DFT results

Calculations on the Zr2Cu2As3(01-18) surface (space group R-3m, #166) with DFT-r2SCAN yield a work function of 4.2 eV.
Calculations on the (11-26) surface of Al2SbAs (space group R3m) with r2SCAN+rVV10 yield a surface energy of 0.9 J/m².